Simulation summary

With RPBE, we obtain for BeHgCdTe3 (P3m1) (+0.75% [1-100] uniaxial strain) a calculated minimum vertical band gap of 0.645 eV. Calculations on Cu4Ag2Ni (I4mm) (under 8 GPa pressure) with DFT-PBEsol yield a relative change in volume ΔV/V_0 of -4.552 %.